Task: estimate the r2SCAN meta-GGA result for monoclinic Ga2Zn4La3 (C2/m).
Answer: magnetisation 0.063 T and spin polarisation at Fermi level 27 %

Q: What does r2SCAN meta-GGA give for monoclinic EuNa4Ge2S6 (C2)?
A: The magnetisation is 0.28 T.

Task: estimate the r²SCAN+U result for trigonal Np2CaK3O9 (P3m1).
Answer: magnetisation 0.050 T

Task: estimate the r2SCAN meta-GGA result for Mn2NiRh9 (P4/mmm).
Answer: magnetisation 0.19 T and spin polarisation at Fermi level -8 %

Q: What does r2SCAN meta-GGA give for O3-NaVS2 (R-3m)?
A: The magnetisation is 0.32 T and the spin polarisation at Fermi level is 100 %.

Q: What does r2SCAN meta-GGA give for Y2FeRh5B2 (P4/mbm)?
A: The magnetisation is 0.38 T and the spin polarisation at Fermi level is -17 %.

Q: What does r2SCAN meta-GGA give for cubic GaCuPtNi (F-43m)?
A: The magnetisation is 0.032 T and the spin polarisation at Fermi level is -11 %.

Q: What does r²SCAN+rVV10 give for monoclinic VPuCsSe4 (P2_1/m)?
A: The magnetisation is 0.33 T.